DFT results

compound	system	method	remark	initial-state O 1s core-level binding energy shift relative to the O average in the defect-free film [eV]	initial-state chemical shift of the O 1s XPS binding energy from the same atom's defect-free value [eV]
amorphous InGaZnO4 of low density (5.24 g/cm³)	O atom (bonded to 1 In and 2 Zn; to 1 In, 2 Ga and 1 Zn without the defect; 2.73 Å from the defect) at an O vacancy (charge 0; the missing O was bonded to 2 In and 2 Zn; nearest metals In at 1.8 Å, In at 2.2 Å, Zn at 2.5 Å and Zn at 2.6 Å)	r2SCAN	not checked against measurements; a learned potential made the glass; with the core hole its sign may differ	-0.28	-0.25
amorphous 1:1:2 indium-gallium-zinc oxide	O atom (bonded to 1 Ga and 2 Zn; 3.76 Å from the defect) at interstitial H (charge -1; as a hydroxyl; nearest metals Zn at 2.4 Å, Ga at 2.6 Å, Ga at 2.7 Å, Zn at 3.0 Å and Ga at 3.0 Å)	r2SCAN	not checked against measurements; a learned potential made the glass; metals trap two of the electrons, and in HSE06 such forms are almost never as stable as charge +1; without the cell's charged background, about 0.2 eV higher per unit of positive charge; with the core hole its sign may differ	-0.14	-0.12
amorphous 2:1:2 indium-gallium-zinc oxide	O atom (bonded to 2 In and 1 Ga; 3.36 Å from the defect) at an O vacancy (charge 0; the missing O was bonded to 1 In, 1 Ga and 1 Zn; nearest metals Ga at 1.6 Å, Zn at 1.6 Å, In at 2.0 Å, In at 3.5 Å and Ga at 3.6 Å)	r2SCAN	not checked against measurements; a learned potential made the glass; with the core hole its sign may differ	-0.41	0.05
amorphous 1:2:1 indium-gallium-zinc oxide	O atom (bonded to 1 In and 2 Ga; 3.83 Å from the defect) at an O vacancy holding one H (charge -1; as H on metal; the missing O was bonded to 2 In and 1 Ga; nearest metals Ga at 1.6 Å, In at 1.9 Å, In at 2.3 Å, In at 3.2 Å and Zn at 3.3 Å)	r2SCAN	not checked against measurements; a learned potential made the glass; metals trap two of the electrons, and in HSE06 such forms are almost never as stable as charge +1; without the cell's charged background, about 0.2 eV higher per unit of positive charge; with the core hole its sign may differ	0.01	0.03
amorphous 1:1:4 indium-gallium-zinc oxide	O atom (bonded to 3 In and 1 Zn; 3.16 Å from the defect) at an O vacancy holding one H (charge -1; as H on metal; the missing O was bonded to 4 Zn; nearest metals Zn at 1.5 Å, Zn at 1.7 Å, In at 2.1 Å, Zn at 2.7 Å and Zn at 3.3 Å)	r2SCAN	not checked against measurements; a learned potential made the glass; it may ionize in a larger cell; metals trap two of the electrons, and in HSE06 such forms are almost never as stable as charge +1; without the cell's charged background, about 0.2 eV higher per unit of positive charge; with the core hole its sign may differ	-0.37	-0.43
a-GaZnO (Ga:Zn = 5:1)	O atom (bonded to 3 Ga; 2.81 Å from the defect) at interstitial H (charge -1; as H on metal; nearest metals Ga at 1.5 Å, Ga at 1.8 Å, Ga at 3.0 Å, Ga at 3.1 Å and Ga at 3.2 Å)	r2SCAN	not checked against measurements; a learned potential made the glass; usually not the lowest form at this charge; without the cell's charged background, about 0.2 eV higher per unit of positive charge; with the core hole its sign may differ	-0.25	0.02
amorphous 2:1:1 indium-gallium-zinc oxide	O atom (bonded to 2 In, 1 Ga and 1 Zn; 3.95 Å from the defect) at an O vacancy holding one H (charge -1; as H on metal; the missing O was bonded to 1 In, 1 Ga and 2 Zn; nearest metals In at 1.8 Å, Zn at 2.0 Å, Zn at 2.3 Å, Ga at 2.7 Å and Ga at 3.5 Å)	r2SCAN	not checked against measurements; a learned potential made the glass; it may ionize in a larger cell; metals trap two of the electrons, and in HSE06 such forms are almost never as stable as charge +1; without the cell's charged background, about 0.2 eV higher per unit of positive charge; with the core hole its sign may differ	0.12	-0.01
a-GaZnO (Ga:Zn = 1:5)	O atom (bonded to 1 Ga and 2 Zn; 3.25 Å from the defect) at an O vacancy holding one H (charge -1; as H on metal; the missing O was bonded to 2 Ga and 1 Zn; nearest metals Ga at 1.7 Å, Zn at 1.8 Å, Ga at 2.5 Å, Zn at 3.1 Å and Zn at 3.3 Å)	r2SCAN	not checked against measurements; a learned potential made the glass; metals trap two of the electrons, and in HSE06 such forms are almost never as stable as charge +1; without the cell's charged background, about 0.2 eV higher per unit of positive charge; with the core hole its sign may differ	-0.44	0.06
a-InGaO (In:Ga = 1:2)	O atom (bonded to 3 Ga; 3.52 Å from the defect) at an O vacancy holding two H (charge +2; as one H on metal and a hydroxyl; the missing O was bonded to 4 Ga; nearest metals Ga at 1.8 Å, Ga at 2.0 Å, Ga at 2.2 Å, Ga at 2.2 Å and Ga at 3.3 Å)	r2SCAN	not checked against measurements; a learned potential made the glass; without the cell's charged background, about 0.2 eV higher per unit of positive charge; with the core hole its sign may differ	0.95	0.79
amorphous 3:1:2 indium-gallium-zinc oxide	O atom (bonded to 2 In and 2 Zn; to 3 In and 1 Zn without the defect; 2.13 Å from the defect) at an O vacancy holding one H (charge +1; as H on metal; the missing O was bonded to 2 In and 2 Zn; nearest metals Zn at 1.8 Å, In at 2.1 Å, In at 2.5 Å, Zn at 2.6 Å and In at 3.1 Å)	r2SCAN	not checked against measurements; a learned potential made the glass; without the cell's charged background, about 0.2 eV higher per unit of positive charge; with the core hole its sign may differ	0.45	0.39
a-InZnO (In:Zn = 1:3)	O atom (bonded to 2 In and 2 Zn; 3.87 Å from the defect) at interstitial H (charge +1; as a hydroxyl; nearest metals Zn at 2.3 Å, Zn at 2.3 Å, Zn at 2.5 Å, Zn at 2.5 Å and In at 2.6 Å)	r2SCAN	not checked against measurements; a learned potential made the glass; without the cell's charged background, about 0.2 eV higher per unit of positive charge; with the core hole its sign may differ	0.13	0.04
amorphous 5:1:6 indium-gallium-zinc oxide	O atom (neighbours Zn at 1.91 Å (which has 4 O), Zn at 1.98 Å (4 O), In at 2.10 Å (4 O); 1.74 Å from the defect) at an O vacancy (charge +2; the missing O was bonded to 2 In and 2 Zn; nearest metals In at 2.2 Å, Zn at 2.2 Å, Zn at 2.2 Å, In at 2.3 Å and Zn at 3.6 Å)	r2SCAN	not checked against measurements; a learned potential made the glass; includes a lasting rearrangement of the glass; without the cell's charged background, about 0.2 eV higher per unit of positive charge; with the core hole its sign may differ	0.20	0.91
a-InZnO (In:Zn = 2:1)	O atom (bonded to 3 In and 1 Zn; 3.05 Å from the defect) at an O vacancy holding one H (charge -1; as H on metal; the missing O was bonded to 3 In and 1 Zn; nearest metals Zn at 1.8 Å, In at 1.8 Å, In at 2.2 Å, Zn at 2.9 Å and In at 3.2 Å)	r2SCAN	not checked against measurements; a learned potential made the glass; it may ionize in a larger cell; metals trap two of the electrons, and in HSE06 such forms are almost never as stable as charge +1; without the cell's charged background, about 0.2 eV higher per unit of positive charge; with the core hole its sign may differ	-0.13	0.25
amorphous In-Ga-Zn oxide (In:Ga:Zn = 3:1:1)	O atom (bonded to 2 In, 1 Ga and 1 Zn; 3.49 Å from the defect) at an O vacancy holding two H (charge +2; as one H on metal and a hydroxyl; the missing O was bonded to 3 In; nearest metals In at 1.8 Å, In at 2.5 Å, In at 2.7 Å, Zn at 3.3 Å and In at 3.5 Å)	r2SCAN	not checked against measurements; a learned potential made the glass; without the cell's charged background, about 0.2 eV higher per unit of positive charge; with the core hole its sign may differ	-0.22	-0.17
amorphous 5:1:3 indium-gallium-zinc oxide	O atom (bonded to 1 Ga and 3 Zn; 3.01 Å from the defect) at an O vacancy holding one H (charge +1; as H on metal; the missing O was bonded to 1 Ga and 2 Zn; nearest metals Ga at 1.9 Å, Zn at 2.0 Å, Zn at 2.3 Å, In at 3.0 Å and Ga at 3.4 Å)	r2SCAN	not checked against measurements; a learned potential made the glass; without the cell's charged background, about 0.2 eV higher per unit of positive charge; with the core hole its sign may differ	0.71	0.14
amorphous In-Zn oxide (In:Zn = 1:2)	O atom (bonded to 4 Zn; 3.73 Å from the defect) at an O vacancy (charge 0; the missing O was bonded to 1 In and 3 Zn; nearest metals In at 1.3 Å, Zn at 1.7 Å, Zn at 2.4 Å, Zn at 2.6 Å and Zn at 3.5 Å)	r2SCAN	not checked against measurements; a learned potential made the glass; with the core hole its sign may differ	0.41	-0.02